compound	case	theory	remark	spin density integrated over the atom's Voronoi cell [electrons]
Si (elemental silicon)	Mo interstitial (Moᵢ), charge +1, spin 1/2, about C3v symmetry, nucleus: Si with 4 Si at 2.34 to 2.39 Å and 1 Mo at 2.49 Å, 2.49 Å from the atom with the most spin	PBEsol on HSE06 geometries	sensitive to the k-mesh	0.016
4H-carborundum	vacancy on the C sublattice (V_C), 4H polytype, charge -1, spin 1/2, on the quasi-cubic site of C, about Cs symmetry, nucleus: Si with 4 C at 1.88 to 1.90 Å, 3.11 Å from the atom with the most spin, mean of 2 alike	DD-PBE0 on HSE06 geometries	-	0.019